Simulation summary

Within r2SCAN, YIr2Si2 (I4/mmm, No. 139) is found to have a net spin moment of 0.00 μB per atom. Within r²SCAN+rVV10, SrPd (Cmcm, No. 63) is found to have a net spin moment of 0.00 μB per atom. Within r2SCAN, Nb4Mo3Ru (Pmmm, No. 47) is found to have a net spin moment of 0.00 μB per atom. LaYPt8B2 (P6/mmm, No. 191) was studied in r2SCAN, where its net spin moment equals 0.00 μB per atom.